formula, space group, system, functional, remark, result
PtAl2, No. 225, "Zn dissolved, chemical-potential range limited by precipitation of the pure elements or by vacancies forming spontaneously, without other compounds as competing phases", RPBE on r²SCAN geometries, the same calculation in r2SCAN missed its lab check, "equilibrium activation energy of diffusion by Al vacancies, from its most stable site (Pt-rich) 1.67 eV; equilibrium activation energy of diffusion by Al vacancies, from its most stable site (Al-rich) 3.91 eV"
RhAl, No. 221, "Co dissolved, chemical-potential range limited by precipitation of the pure elements or by vacancies forming spontaneously, without other compounds as competing phases", RPBE on r²SCAN geometries, the same calculation in r2SCAN missed its lab check, "equilibrium activation energy of diffusion by Al vacancies, from its most stable site (Rh-rich) 2.38 eV; equilibrium activation energy of diffusion by Al vacancies, from its most stable site (Al-rich) 6.41 eV"
NiAl, No. 221, "Cr dissolved, chemical-potential range limited by precipitation of the pure elements or by vacancies forming spontaneously, without other compounds as competing phases", optB86b-vdW on r²SCAN geometries, the same calculation in r2SCAN missed its lab check, "equilibrium activation energy of diffusion by Al vacancies, from its most stable site (Ni-rich) 2.96 eV; equilibrium activation energy of diffusion by Al vacancies, from its most stable site (Al-rich) 4.84 eV"
CuAl2, No. 140, "Y dissolved, chemical-potential range limited by precipitation of the pure elements or by vacancies forming spontaneously, without other compounds as competing phases", PBEsol on r²SCAN geometries, the same calculation in r2SCAN missed its lab check; this route is in doubt, "equilibrium activation energy of diffusion by Al vacancies, from its most stable site (Cu-rich) 1.78 eV; equilibrium activation energy of diffusion by Al vacancies, from its most stable site (Al-rich) 2.04 eV"